Computed values

r2SCAN with semicore states run on low-density amorphous structure of InGaZnO4 at 4.75 grams per cubic centimetre, O atom (bonded to 2 In and 2 Zn at 1.99 to 2.40 Å), melt-quench model no. 5, without defects (remark: such values missed their lab check; a learned potential made the glass) finished: ¹⁷O quadrupolar coupling constant C_Q = 2.81 MHz